Calculated properties

1. gaseous AsEt3⁺, doublet, cation of: triethylarsine: ωB97X-D3(BJ) As-C distance (center to ligand) 1.925 Å, C-As-C angle 111 degrees
2. gaseous As(iPr)Cl2, name: dichloro(isopropyl)arsine: ωB97X-D3(BJ) As-C distance (center to ligand) 1.961 Å, As-Cl distance (center to ligand) 2.176 Å, C-As-Cl angle 98 degrees, Cl-As-Cl angle 100 degrees
3. gaseous AsMe2(SMe)⁻, doublet, anion of: (methanethiolato)dimethylarsine: ωB97X-D3(BJ) (remark: the ion is at best metastable) As-C distance (center to ligand) 1.974 Å, As-S distance 2.852 Å, C-As-C angle 96 degrees, smallest C-As-S angle 85 degrees, largest C-As-S angle 89 degrees
4. gaseous AsMe2F: PBE0-D3(BJ) As-C distance (centre to ligand) 1.950 Å, As-F distance (centre to ligand) 1.765 Å, intrinsic atomic orbital charge on the central As 0.91 e, Bader charge on the central As 1.28 e
5. gaseous As(tBu)⁻, doublet, anion of: (tert-butyl)arsenic: ωB97X-D3(BJ) As-C distance (center to ligand) 2.024 Å
6. gaseous AsMe2(NCO): PBE0-D3(BJ) As-C distance (centre to ligand) 1.952 Å, As-N distance (centre to ligand) 1.867 Å, intrinsic atomic orbital charge on the central As 0.76 e, Bader charge on the central As 1.17 e
7. gaseous AsMe2(OtBu): PBE0-D3(BJ) As-C distance (centre to ligand) 1.949 Å, As-O distance (centre to ligand) 1.808 Å, intrinsic atomic orbital charge on the central As 0.78 e, Bader charge on the central As 1.19 e